DFT results

At the PBEsol0 level, tetragonal Cd2Hg2ZnS5 in I-4m2 shows a bulk modulus of 69 GPa.